Calculated properties

We ran r2SCAN+rVV10 on a C atom (in C11H24N3Zr, which has no bond to the surface; bonded to 3 H and N; C-N 1.44 Å) of reacted ZrCp(NMe2)3 (turned into C11H24N3Zr (with H from the slab, with no bond to the surface)) on H/Ru(0001) (1 ML, fcc hollow) (adsorption density 0.99 nm⁻²) (remark: other products may be lower) and found that its min. C-H bond distance is 1.09 Å, its longest C–H bond length is 1.10 Å and its perpendicular height above the outermost heavy atom of the adsorbate-free substrate is 3.9 Å.
We ran r2SCAN+rVV10 on a C atom (in C6H19HfInN3O2; bonded to 3 H and N; 4.9 Å above the adsorbate-free surface's top heavy atom; one of 5 alike) of the adsorbed product of the step In-O-H* + Hf(NMe2)4 → In-O-Hf(NMe2)3* + HNMe2 (earlier: InMe3 binds at O-H and loses Me as CH4, then H2O replaces the grafted group's Me with OH, releasing CH4 (twice)) on silanol-terminated SiO2 (α-cristobalite, (101) face) with 4.9 single ≡Si–OH sites per nm² (adsorption density 0.61 nm⁻²) (remark: the product may have lower forms) and found that its min. C-H bond distance is 1.09 Å, its longest C–H bond length is 1.10 Å and its length of the C–N bond is 1.45 Å.
We ran r2SCAN+rVV10 on a C atom (bonded to 3 H and Al, and to Mo of the surface) of intact adsorbed AlMe3 on Mo(110), with half a layer of O in threefold hollows (2×1) (coverage 0.89 per nm²) (remark: at best metastable, as a reacted form is lower) and found that its min. C-H bond distance is 1.09 Å, its longest C–H bond length is 1.12 Å, its length of the C–Al bond is 2.17 Å, its adsorbate–substrate bond distance d(C–Mo) is 2.33 Å and its perpendicular height above the outermost heavy atom of the adsorbate-free substrate is 1.3 Å.